PBE predicts that Ge5C3 [Amm2] has a lowest q = 0 optical phonon frequency ν$_{opt}$ (minus sign if imaginary) of -589.0 cm^-1.